Calculated properties

r2SCAN+rVV10 on r2SCAN geometries gives decohesion at a (111) layer of nickel atoms substituting for copper in Cu (Fm-3m, cubic) (4.52 Ni per nm² or 1 per 4 primitive cells of the plane, neutral cell, cut between atomic planes 2.06 Å apart) (remark: not checked against measurements) a change in unrelaxed cleavage energy per Ni atom with respect to the pristine crystal of 0.29 eV, a maximum traction under rigid separation (estimated at the r2SCAN peak-traction opening) of 25.8 GPa and a relative change in cohesive strength vs. the pure crystal (estimated at the r2SCAN peak-stress separation) of 7.5 %. RPBE on rescaled PBEsol geometries gives decohesion at a (0001) layer of nickel atoms substituting for cobalt in Co (P6<sub>3</sub>/mmc, hexagonal) (4.78 Ni per nm² or 1 per 4 primitive cells of the plane, neutral cell, cut between atomic planes 1.98 Å apart) (remark: not checked against measurements) a change in unrelaxed cleavage energy per Ni atom with respect to the pristine crystal of -0.08 eV, a critical cleavage stress σ<sub>c</sub> for rigid separation, estimated at the PBEsol peak-stress opening of 28.7 GPa and a peak traction change Δσ<sub>max</sub>/σ<sub>max</sub>,0 relative to the pure crystal (estimated at the PBEsol peak opening) of -0.7 %.